DFT results

1. GeSi<sub>4</sub> (#166), boron at the silicon position (site 3 of 4), 1 of 32 replaced: RPBE (remark: doubtful: it includes the strain energy of another functional's geometry) substitution energy 0.99 eV